Calculated properties

r2SCAN+rVV10 predicts that a Ti atom (bonded to 4 Cl, and to O of the surface) of intact adsorbed TiCl4 on hydroxylated MgO(111) surface with 13.1 bridging OH groups per nm² (coverage 1.09 per nm²) (remark: a bond of the surface opens) has a smallest bond length d(Ti–Cl) of 2.31 angstrom, a longest Ti-Cl bond distance of 2.43 angstrom, a bond length between adsorbate Ti and surface O of 1.75 angstrom and a Δz above the uppermost heavy atom of the adsorbate-free surface of 2.1 angstrom.